First-principles data

Task: estimate the PBEsol result for CrPt (P4/mmm) (-3% uniaxial strain along [001], other dimensions held).
Answer: ⟨dNN⟩ 2.637 Å, distance from platinum to the closest atom in its first coordination shell 2.637 Å and distance from platinum to the furthest atom in its first coordination sphere 2.655 Å

Task: estimate the r2SCAN result for Ta7Co (Pm-3) (+1.5% biaxial strain in the (001) plane, other dimensions held).
Answer: ⟨dNN⟩ 2.662 Å, distance from cobalt to the closest atom in its first coordination shell 2.895 Å and distance from cobalt to the furthest atom in its first coordination sphere 2.928 Å

Task: estimate the PBEsol result for MgLa2Co2 (Cmmm) (+2.4% strain along [001], no Poisson relaxation).
Answer: ⟨dNN⟩ 2.685 Å, distance from magnesium to the closest atom in its first coordination shell 3.073 Å and distance from magnesium to the furthest atom in its first coordination sphere 3.073 Å

Q: What does r2SCAN+D3(BJ) give for BaP2O4H4 (Ccce) (+1% uniaxial strain along [001], other dimensions held)?
A: The ⟨dNN⟩ is 1.568 Å, the distance from phosphorus to the closest atom in its first coordination shell is 1.403 Å and the distance from phosphorus to the furthest atom in its first coordination sphere is 1.512 Å.

Task: estimate the r2SCAN result for Y6CoBiSb (P-6) ((10-10) in-plane biaxial strain of +3%, no out-of-plane cell relaxation).
Answer: ⟨dNN⟩ 3.079 Å, distance from antimony to the closest atom in its first coordination shell 3.268 Å and distance from antimony to the furthest atom in its first coordination sphere 3.374 Å

Task: estimate the PBEsol result for Rb2CsNbO4 (I-42m) (shear strain of +3% between the [001] and [100] directions).
Answer: ⟨dNN⟩ 2.217 Å, distance from cesium to the closest atom in its first coordination shell 3.006 Å and distance from cesium to the furthest atom in its first coordination sphere 3.006 Å

Task: estimate the r2SCAN result for Ta3Ti2W3 (Immm) (+1.6% strain along [001], no Poisson relaxation).
Answer: ⟨dNN⟩ 2.744 Å, distance from tungsten to the closest atom in its first coordination shell 2.703 Å and distance from tungsten to the furthest atom in its first coordination sphere 2.836 Å

Q: What does r2SCAN give for Rh5Cu4 (I4/mmm) (in the unit cell of Rh5Pt4)?
A: The ⟨dNN⟩ is 2.733 Å and the average Cu-site bond length (12 nearest neighbors) is 2.735 Å.

Task: estimate the PBEsol result for zincblende AlAs ((001) in-plane biaxial strain of -3%, no out-of-plane cell relaxation).
Answer: ⟨dNN⟩ 2.411 Å, distance from arsenic to the closest atom in its first coordination shell 2.411 Å and distance from arsenic to the furthest atom in its first coordination sphere 2.411 Å

Task: estimate the r2SCAN result for LaYAg3Zn (Cm) (+2% biaxial strain in the (100) plane, other dimensions held).
Answer: ⟨dNN⟩ 2.864 Å, distance from zinc to the closest atom in its first coordination shell 2.673 Å and distance from zinc to the furthest atom in its first coordination sphere 2.902 Å

Q: What does r2SCAN give for Cu3Ta13 (Amm2) (in the unit cell of Cu3Mo13)?
A: The ⟨dNN⟩ is 2.636 Å and the average distance from the Ta site to its first coordination shell is 2.821 Å.

Q: What does r2SCAN give for TaWIrPt5 (Amm2) (on the lattice of TaWIrCo5)?
A: The ⟨dNN⟩ is 2.540 Å and the average Pt-site bond length (12 nearest neighbors) is 2.575 Å.

Q: What does r2SCAN give for ordered Hg0.6Zn0.4S (I-4m2) (in the unit cell of Cd3Zn2S5)?
A: The ⟨dNN⟩ is 2.424 Å and the average Hg-site bond length (4 nearest neighbors) is 2.544 Å.

Q: What does r2SCAN give for ZrVN2 (P3m1) ((0001) in-plane biaxial strain of +2%, no out-of-plane cell relaxation)?
A: The ⟨dNN⟩ is 2.188 Å, the distance from zirconium to the closest atom in its first coordination shell is 2.239 Å and the distance from zirconium to the furthest atom in its first coordination sphere is 2.297 Å.

Task: estimate the r2SCAN result for Cu3AgPb2S4Se2 (P1) (in the unit cell of Cu3AgSn2S4Se2).
Answer: ⟨dNN⟩ 2.333 Å and average Pb-site bond length (4 nearest neighbors) 2.734 Å

Task: estimate the PBEsol result for Mo4Rh8Co3Ni (Cm) ((010) in-plane biaxial strain of +2%, no out-of-plane cell relaxation).
Answer: ⟨dNN⟩ 2.613 Å, distance from molybdenum to the closest atom in its first coordination shell 2.593 Å and distance from molybdenum to the furthest atom in its first coordination sphere 2.811 Å